{"formula": "Y4Pt3Ga", "sg": "Pmm2", "xc": "DFT (r2SCAN)", "K0 [GPa]": 99}
{"formula": "Eu(ClO4)3", "sg": "P63/m", "xc": "DFT (r2SCAN)", "conduction-band density-of-states effective mass [m0]": 9.2, "effective DOS Nc (T = 300 K) [cm⁻³]": 7e+20, "energy offset of the next same-spin conduction band [eV]": 0.00, "separation between the spin-up and spin-down conduction band minima [eV]": 4.16, "effective mass of a hole (m*h) [m0]": 26, "valence band DOS mass [m0]": 12}
{"formula": "Sr2RhPdZn", "sg": "Imm2", "xc": "DFT (r2SCAN)", "resistivity–mean free path product along the worst axis [×10⁻¹⁶ Ω m²]": 25.4}
{"formula": "KTi8O16", "sg": "P-1", "xc": "r²SCAN+U", "Ti 3d partial density of states at the Fermi level per eV per Ti atom": 0.34, "O 2p partial density of states at the Fermi level per eV per O atom": 0.017}
{"formula": "C3H3O3N3", "sg": "C2/c", "xc": "r²SCAN+rVV10", "conduction-band effective mass [m0]": 3.60}
{"formula": "SrRh2B2N", "sg": "I4/mmm", "xc": "DFT (r2SCAN)", "absorption cross section per unit volume of a small sphere in water from 400 to 700 nm [μm²/μm³]": 18, "absorption cross section per unit volume of a small sphere in water from 700 to 1350 nm [μm²/μm³]": 6.9}
{"formula": "GaTaSe2", "sg": "P-6m2", "xc": "DFT (r2SCAN)", "magnitude of CQ(Ta) [MHz]": 846, "position of the highest-frequency peak in the tantalum NQR spectrum [MHz]": 181, "EFG Vzz (Se) [×10²¹ V/m²]": 2.40, "ηQ(Se)": 0.00}
{"formula": "Ba3Sc2Bi4", "sg": "C2/m", "xc": "r²SCAN+rVV10", "Fermi-level density of states [per eV per atom]": 0.19}